First-principles data

Q: What does r2SCAN+U give for Cu<sub>2</sub>Ta<sub>4</sub>O<sub>11</sub> (#167)?
A: The density is 8.34 g/cm3 and the energy relative to competing phases is 74 meV/atom.

Task: estimate the r²SCAN result for the (11-22) surface of Ta2N (P-31m).
Answer: E<sub>surf</sub> 3.0 J/m2

Q: What does r²SCAN give for MgNi2Al (Fm-3m)?
A: The ΔE<sub>f</sub> is -0.4 eV per atom.

Task: estimate the r2SCAN with independent particles and HSE06's gap, at long wavelengths result for Rb<sub>3</sub>NaCuSiAs<sub>3</sub> (#174).
Answer: static birefringence Δn (IPA) 0.853 and index of refraction n(λ → ∞) at the independent-particle level 2.74

Task: estimate the r²SCAN result for anatase hafnium oxide (temperature: 300).
Answer: r2SCAN Boltzmann-transport lattice thermal conductivity κ<sub>l</sub> along the best-conducting direction at 300 K 20.04 W/mK, average lattice thermal conductivity κ<sub>L</sub> at 300 K without isotope scattering (Boltzmann transport equation, r2SCAN) 16.69 W/mK, proportion of heat-carrying phonon scattering due to four-phonon interactions in an r2SCAN BTE calculation at 300 K 8.5 %, Λ<sub>50</sub> at 300 K (phonon BTE, r2SCAN) 39.6 nm, BTE-calculated LTC along the a axis at 300 K using r2SCAN 20.04 W/mK and component of the lattice thermal conductivity tensor along b at 300 K (DFT-r2SCAN, BTE) 20.04 W/mK
Experiment gives HfO2 (monoclinic, P21/c) a thermal conductivity of 1.67 W/(m K) (311 K).

Task: estimate the HSE06 result for CaO2 (Pa-3).
Answer: net magnetic moment μ 0.0 μ_B/atom

Q: What does r²SCAN give for GeSi<sub>2</sub>O<sub>6</sub> (#145)?
A: The modulus of rigidity (G) is 38 GPa and the elastic modulus is 87 GPa.

Task: estimate the r²SCAN result for MnAg<sub>2</sub> (#129).
Answer: density 9.03 g/cm3, energy relative to competing phases 52 meV/atom, cohesive energy of the solid 2.95 eV per atom and electronic density of states at the Fermi level N(E<sub>F</sub>) 0.33 per eV per atom

Task: estimate the r²SCAN result for LaY<sub>2</sub>Al<sub>9</sub> (#166).
Answer: intrinsic London penetration depth from r²SCAN, with any correction for spin-orbit coupling 65 nm, coherence length ξ of the defect-free superconductor from r2SCAN, with any correction for spin-orbit interaction 4506 nm, product λ⟨ω²⟩ of EPC constant and mean square phonon frequency in r2SCAN, with any SOC correction 203 meV² and logarithmic moment ω<sub>log</sub> of the Eliashberg spectral function at the r2SCAN level, after any spin-orbit correction 18.2 meV

Task: estimate the r2SCAN+rVV10 result for Ba2SiS4 (Pnma).
Answer: density 3.94 g/cm3, energy relative to competing phases -36 meV/atom and cohesive energy of the solid 5.00 eV per atom
Experimentally, it has a density of 3.936 g/cm³ (orthorhombic, single crystal, X-ray density).

Task: estimate the r2SCAN+rVV10 result for Rb<sub>2</sub>AuAs (#63).
Answer: static relative permittivity 11

Task: estimate the r2SCAN+U result for Ba<sub>3</sub>NiO<sub>4</sub> (#47).
Answer: atomic volume 18 A^3/atom

Task: estimate the r²SCAN result for KSrBi<sub>2</sub>O<sub>6</sub> (#121).
Answer: calculated E<sub>g</sub> 0.0 eV

Q: What does r2SCAN+D4 give for WSiP<sub>3</sub> (#164)?
A: The calculated E<sub>g</sub> is 0.8 eV.

Q: What does r²SCAN give for sulvanite-type copper vanadium telluride (#215)?
A: The density is 6.05 g/cm3, the energy relative to competing phases is -49 meV/atom and the cohesive energy of the solid is 3.48 eV per atom.

Task: estimate the r²SCAN result for La<sub>2</sub>MgO<sub>4</sub> (#138) (remark: without LO-TO splitting).
Answer: maximum zone-center phonon frequency (no LO-TO splitting) 674 cm^-1